DFT results

amorphous In-Ga-Zn oxide (In:Ga:Zn = 5:1:6), O atom (bonded to 2 In and 1 Zn; to 2 In and 2 Zn without the defect; 2.98 Å from the defect) at an O vacancy holding one H (charge +1; as H on metal; the missing O was bonded to 1 In and 2 Zn; nearest metals Zn at 1.9 Å, Zn at 2.0 Å, In at 2.3 Å, Zn at 2.8 Å and Zn at 3.1 Å) / LAK on r2SCAN geometries (remark: such values missed their lab check; a learned potential made the glass; includes a lasting rearrangement of the glass; the sign means little, as η is near 1) / quadrupole coupling C_Q of ¹⁷O: 4.05 MHz